First-principles data

compound; space group; functional; result
KTh2P3; P-3m1; DFT (r2SCAN); calculated least direct gap 1.24 eV
LiCaVO4; Cmcm; DFT (r2SCAN); formation energy -2.88 eV per atom
Hg₂GeSe₄; I4̄2m; r2SCAN+rVV10; "hole mass in the heaviest direction 0.78 mₑ; holes' distance to the next band at their edge 0.00 eV; electrons' least distance to the next band, among the states near their edge 1.51 eV; holes' least distance to the next band, among the states near their edge 0.00 eV"
La₂Yb; Immm; DFT (r2SCAN); formation energy 0.03 eV per atom
Ba₂PtO; I4/mcm; hybrid DFT (HSE06); calculated band gap 0.00 eV
Cs₃Sb₂I₆Cl₃; P3m1; r2SCAN+rVV10; energy above competing phases 27 meV/atom
ScSBr; Pmmn; r2SCAN with independent particles and HSE06's gap, at long wavelengths; "long-wave birefringence by independent particles 0.149; long-wave refractive index by independent particles 2.21"
Pb₂SeBr₂; P3̄m1; an optimally tuned hybrid (PBE-based); "tuned share of exact exchange at short range 24.4 %; spread of the Wannier function that it's tuned on 4.51 Å²"
RbBr2; I4/mmm; r2SCAN+rVV10; formation energy -1.34 eV per atom
PdAlO₂; R3̄m; DFT (r2SCAN); "mean ε2 of the transitions between bands from 800 to 2500 nm 3.9; mean absorption of a small sphere in water from 700 to 1350 nm 11.9 μm² per μm³; mean absorption of a small sphere in water from 400 to 700 nm 30.8 μm² per μm³"
Li₂CaSbH; P4/mmm; hybrid DFT (HSE06); "calculated least direct gap 1.44 eV; density 3.22 g/cm³; energy above competing phases 93 meV/atom"
BaNdO(BO3); Pm; DFT (r2SCAN); static dielectric constant 22.0